Computed values

Compound & Symmetry & Theory & Average volume per atom [Å3/atom] \\
\hline
hexagonal Sc₂O₂Te & P6₃/mmc & r2SCAN+rVV10 & 15.7 \\
monoclinic Ru₂WO₆ & C2/m & r2SCAN meta-GGA & 10.4 \\